First-principles data

According to GW (G0W0@r2SCAN), cubic F6 Ti1 Zn1 [#225] (at 12 GPa) has a calculated band gap of 8.5 eV.

At the WC level, trigonal Bi2 H2 S1 Te1 [#164] shows a calculated band gap of 0.0 eV.

At the DD-RSH-CAM level, monoclinic Bi1 I1 Se1 [#11] (+1% biaxial strain in the (100) plane) shows a calculated band gap of 1.9 eV. In the lab, unstrained Bi1 I1 Se1 (SbSI type, Pnma) shows a band gap of 1.32 eV.

According to SOGGA11, tetragonal B1 Mg3 N3 [#123] (+1.5% biaxial strain in the (100) plane, other dimensions held) (remark: doubtful: the gap is so narrow that the bands may be crossed or inverted) has a calculated band gap of 0.1 eV.

According to HSE, triclinic C20H8Br2Mn2O8S2 [#2] has a calculated band gap of 3.1 eV.

At the HSE level, tetragonal Cl4 F1 Ti1 Tl2 [#123] shows a calculated band gap of 2.3 eV.

According to HSE, tetragonal Be2 Ge1 Sb4 Si1 [#82] has a calculated band gap of 0.5 eV.

At the HSE06@PBE level, monoclinic Mo4 Se1 Te7 [#8] (-3.6% biaxial strain in the (100) plane, other dimensions held) shows a calculated band gap of 1.0 eV.

According to WC, rhombohedral Ba1 C2 Mg1 N4 [#166] has a calculated band gap of 2.5 eV.

At the HISS level, tetragonal Al1 Ni2 V1 [#123] (-2% biaxial strain in the (001) plane) shows a calculated band gap of 0.0 eV. Measurements on unstrained Al1 Ni2 V1 (Heusler, Fm-3m) find a band gap of 0 eV (a metal, no gap).

According to r2SCAN+D3(BJ), MnFeSe2 [P-4m2] has a calculated band gap of 0.0 eV.

At the LDA level, trigonal Cd1 Na2 S1 Te1 [#156] shows a calculated band gap of 1.2 eV.

At the GGA-PBEsol level, monoclinic Cu2 Ga4 Pd2 Y3 [#8] (+4.5% biaxial strain in the (001) plane, other dimensions held) shows a calculated band gap of 0.0 eV.

According to r²SCAN, AlIn5P4Sb2 [Cm] has a calculated band gap of 0.4 eV.

At the LDA level, trigonal Mg3 S2 Se4 Zn3 [#156] shows a calculated band gap of 1.7 eV.

According to r2SCAN+rVV10, monoclinic Cd1 Cl2 Ge2 O2 [#12] has a calculated band gap of 2.6 eV.